Calculated properties

crystal; space group; system; theory; remark; result
aqueous-phase rupture of the Sn–O linkage by H3PO4 in a tin-oxo photoresist modeled as the cluster Sn(OH)3-OSn(OH)2CH3; -; microsolvated by 3 extra waters, 1 mol/L etchant, metal binds the entering ligand first; ωB97M-V/SMD//B3LYP-D4; "this method missed its lab check; rough, as its top isn't a saddle; the metal has fewer neighbors than in many solids, so may react far more easily than its film; the metal may hold too few waters; ωB97M-V's barriers on metals are below measured ones; forms with a further bridge, which can be much lower, were left out"; "Gibbs energy barrier at 25 °C (largest rise from the reactants or any minimum reached first) 52.2 kJ/mol; log10 of the Eyring rate per bond in s⁻¹ (25 °C, 1 mol/L of etchant) 3.7"
interfacial Al in the coincidence cell of Cu(111) on Ta-terminated trigonal Ta2N(0001); -; substituting for Cu 1.0 Å from the interface plane, one solute atom per 0.72 nm², matched at 13:9 surface cells, rotated by 13.9°, Ta2N strained by -1.2% and -1.2%; r2SCAN; "not checked against measurements; an idealized interface, with no sites tried inside the Ta2N"; segregation energy from a substitutional site in bulk Cu (negative if bound) -0.08 eV
single Co atom on unsupported graphene with a six-carbon hole (one ring) functionalized with H, one per rim atom on all 6 rim atoms; -; -; HSE06+rVV10 on r2SCAN+rVV10 geometries; "not checked against measurements; assumes that the spin changes freely"; barrier to pass through the sheet from where it lands 1.13 eV
dissociation of adsorbed COH into adsorbed CO and an adsorbed H atom on Ni-terminated δ-Ni2Si(100) (axes b < a < c); -; -; harmonic transition-state theory on rev-vdW-DF2; this method missed its lab check on barriers; "log10 of the forward rate constant in s⁻¹ (200 °C) 9.4; log10 of the forward rate constant in s⁻¹ (300 °C) 10.0; log10 of the forward rate constant in s⁻¹ (400 °C) 10.5; log10 of the backward rate constant in s⁻¹ (300 °C, per site at unit coverages) -5.4"
vapor-phase conversion of TiF4 and Zn(C2H5)2 into Ti(C2H5)F3 and Zn(C2H5)F by exchange of ligands; -; -; ωB97X-D3(BJ); -; "Ti-F distance (reacting bond in the first reactant) 1.74 Å; Ti-F Mayer bond order (reacting bond in the first reactant) 0.98; Hirshfeld charge on the Ti in the first reactant 0.84 e; Zn-C distance (reacting bond in the second reactant) 1.96 Å; Zn-C Mayer bond order (reacting bond in the second reactant) 0.97; Hirshfeld charge on the Zn in the second reactant 0.48 e"
4H-SiC; P63mc; P on Si's site next to a vacancy of C, 4H polytype, charge +1, on the C site with 4 Si at 1.88 to 1.90 Å and the Si site with 4 C at 1.89 to 1.90 Å, atom: Si with 3 C at 1.86 to 1.88 Å, 1.9 Å from the defect; PBEsol ΔSCF on r2SCAN geometries; "such values missed their lab check; the frozen core may make Si's shifts 10 to 20% too large; less sure, as charge may have moved towards the hole"; "core-level Si 2p binding-energy shift (relative to the same site in the perfect crystal) 0.30 eV; core-level Si 2p binding-energy shift (relative to the mean over Si's sites in the perfect crystal) 0.28 eV"
bare TiN(100) surface; -; "tricarbonyl(trimethylenemethane)ruthenium adsorbed on a full inhibitor layer of N,N-dimethylaniline (bound by PhNMe2 → C8H10N* + ½ H2; 2.2 per nm²), less one molecule per cell,, 1.78 nm² supercell"; rev-vdW-DF2//r2SCAN+rVV10; "not checked against measurements; its electronic state is in doubt"; molecular adsorption energy (negative if bound) -0.80 eV
interstitial hydrogen near the interfaces of SiO2 on the polar basal faces of 4H-SiC; -; 4.6 Å into the 4H-SiC from interface 1, the Si face, (0001), of 4H-SiC against SiO2, bonded to 1 C + 1 Si at charge +1, bonded to 3 Si at charge -1; HISS; "one site in one model; a metastable level in HSE06; its depth differs with its charge; the same calculation in HSE06 missed its lab check"; transition level above valence band of 4H-SiC (0/-1) 1.56 eV
reaction Ru(dmpd)* + H* → Ru* + Hdmpd* on Ru(0001); -; Hdmpd: 2,4-dimethyl-1,3-pentadiene, dmpd: 2,4-dimethylpentadienyl; RPBE//rev-vdW-DF2; "the saddle is only one stage's, and another may be higher; DFT didn't follow the whole path"; activation barrier from the separately adsorbed reactants 1.57 eV
bare iridium (111) facet; -; etch step O2(g) → O (on 1 Ir) + O (on 3 Ir) (O2 breaking its O-O bond), 1.02 nm² surface cell; rev-vdW-DF2//r2SCAN+rVV10; "not checked against measurements; its electronic state is in doubt"; reaction energy (from the separated reactants to the product) -2.52 eV
aluminum nitride; -; Co_Al, isotropic average, defect density 1e20 cm-3, -1 charge state, 3 unpaired spins, electron-phonon scattering not included; PBEsol (partly with r2SCAN force constants) + T-matrix and Boltzmann transport; "the same calculation in r2SCAN missed its lab check on dopants that give free carriers; the defect's scattering is probably a little low; leaves out scattering by the defect's spin or reorientation"; lattice thermal conductivity at 300 K (with only the defect's force-constant change) 202 W/(m K)
C at the Σ9 symmetric tilt GB in fcc Rh with boundary plane (221) and tilt axis [1-10]; -; interstitial occupancy, solute areal density of 4.62×10¹⁴ cm⁻²; PBEsol + Landauer transport; "the same calculation in r2SCAN missed its lab check on pure metals' clean boundaries; may not be converged"; "specific resistance added to the clean boundary's 0.133 fΩ m²; specific resistance 0.540 fΩ m²; mean electron reflection probability 54.8 %; Landauer conductance per area 1.014 ×10¹⁵ S/m²"
rutile titania; -; H_i; DD-RSH-CAM; "a further charge may be stable; not checked against measurements"; "highest stable charge 1 e; lowest stable charge 0.00 e"
C2H5 adsorbed on Si-terminated IrSi(011) (axes b < a < c); -; -; RPBE//rev-vdW-DF2; the same calculation in rev-vdW-DF2 missed its lab check; formation energy (against CH4(g) and H2(g)) 0.99 eV
Al(CH3)3 on Mo(110) with 7.1 preadsorbed CH3 per nm²; -; surface cell area 1.12 nm²; RPBE//rev-vdW-DF2; "the same calculation in rev-vdW-DF2 missed its lab check on clean surfaces; an adsorbed state may be short-lived; it binds differently on the clean surface"; change in adsorption energy from the clean surface (positive if weaker) 0.83 eV
CO2 adsorbed on a bare amorphous InGaZnO4 slab; -; adsorbed as the whole molecule, 0.86 per square nanometre; rev-vdW-DF2//r2SCAN+rVV10; "not checked against measurements; one small patch, and a learned potential made the glass; a bond of the surface opens"; adsorption energy (negative if bound) -0.89 eV
a free-standing (001) film of 2 cation layers cut from polar orthorhombic (Pca21) Hf0.5Zr0.5O2; -; polar axis c, Hf and Zr in alternate planes, in-plane lattice relaxed, with areas as cut, bare, faces named by its polarization as cut; one-shot HSE06 on r2SCAN+rVV10 orbitals and geometries; "not checked against measurements; the film left that phase as it relaxed, and what it became depends on the search; the k-mesh can miss a band edge"; "ionisation energy (polarization's positive face) 9.44 eV; ionisation energy (polarization's negative face) 9.44 eV; electron affinity (polarization's positive face) 2.85 eV; electron affinity (polarization's negative face) 2.85 eV; theoretical band gap (counting any surface states) 6.58 eV"
AlN(11-20) surface without adsorbates; -; reaction Ge (adatom) + Al (top layer) → Ge (top layer) + Al (adatom) (an adatom's exchange into the top layer), 1.07 nm² surface cell; r2SCAN+rVV10; "not checked against measurements; a higher saddle may lie on the way"; "activation barrier 2.63 eV; reverse barrier 1.45 eV"
amorphous SiO2 surface bearing 4.1 OH groups per nm²; -; "reaction O-H* + MoO2Br2 → O-MoO2Br* + HBr at a full inhibitor layer of bis(dimethylamino)dimethylsilane (bound by SiMe2(NMe2)2 + H* → SiC4H12N* + C2H7N; 2.1 per nm²), lateral cell area 1.45 nm², under 10 Pa of gas"; transition-state theory on r2SCAN+rVV10; "not checked against measurements; an unconfirmed saddle; one patch of a glass that a learned potential made; the slab has a lower form; with estimated vibrations"; "Arrhenius activation energy of the reaction from the adsorbed state (400 °C) 0.80 eV; log10 of the prefactor of the reaction from the adsorbed state in s⁻¹ (400 °C) 13.2; log10 of the rate constant of the reaction from the adsorbed state in s⁻¹ (400 °C) 7.2; log10 of the reverse rate constant in s⁻¹ (400 °C) 10.9; log10 of the reaction probability per collision (400 °C) -4.6"
V_O defect in the interface region of GeO2 on Ge(001); -; at a depth of 3.5 Å in amorphous GeO2 from interface 2, 2-fold coordinated by Ge; r2SCAN; "one site in one model; shallow levels aren't counted"; stable charge across the gap of Ge 0.00 e
model native oxide of Cu: Cu2O(100), bridging OH coverage 5.6 per nm²; -; "MoCl5 adsorbed on a full inhibitor layer of bis(dimethylamino)dimethylsilane (bound by SiMe2(NMe2)2 + H* → SiC4H12N* + C2H7N; 1.4 per nm²), 1.43 nm² supercell"; rev-vdW-DF2//r2SCAN+rVV10; not checked against measurements; molecular adsorption energy (negative if bound) -1.51 eV
Ni4Sc3Ge4; Immm, orthorhombic; crystal structure from r²SCAN, cell edges a, b, c in order of increasing length; LAK + Boltzmann transport with a constant mean free path; not checked against measurements; "transverse orbital magnetoresistance Δρ/ρ (averaged over three axes, with field times mean free path at 100 T nm) 3.0 %; transverse orbital magnetoresistance Δρ/ρ (averaged over three axes, with field times mean free path at 1000 T nm) 68 %; longitudinal orbital magnetoresistance Δρ/ρ (averaged over three axes, with field times mean free path at 100 T nm) 1.5 %; longitudinal orbital magnetoresistance Δρ/ρ (averaged over three axes, with field times mean free path at 1000 T nm) 26 %"
gas-phase reaction Sb(iBu)Cl2 → SbCl2 + iBu; -; -; PBE0-D3(BJ); -; "bond dissociation enthalpy at 298 K 233.6 kJ/mol; reaction entropy at 298 K and 1 bar 188 J/(mol K)"
hafnon (hafnium orthosilicate); -; V_Si, spin-polarized, total moment 2 μB at charge state -2 and 1 μB at charge state -3; r2SCAN; "one charge is never the lowest (negative U); the spin is unsure; this method missed its lab check"; "transition level above valence band (-2/-3) 1.91 eV; transition level below conduction band (-2/-3) 4.08 eV"